Calculated properties

## Ga4La3Si2 [C2/m, monoclinic]
r2SCAN results
B0: 81 GPa

## PrSO5H [P2_1/c, monoclinic]
r2SCAN results
average electron effective mass: 2.50 m_0

## InRuMg [Cmcm, orthorhombic]
r2SCAN results
dNN(Ru–In): 2.71 Å
dNN(Mg–Ru): 2.73 Å

## Sn2Al2SrBa2 [Immm, orthorhombic]
r2SCAN results
free-carrier plasma frequency: 2.06 eV
Fermi velocity vF (rms): 4.30 ×10⁵ m/s
product of resistivity and mean free path: 51.2 ×10⁻¹⁶ Ω m²
ωp,min: 0.74 eV
largest principal value of ωp: 2.78 eV
ρ0λ along the best axis: 28.4 ×10⁻¹⁶ Ω m²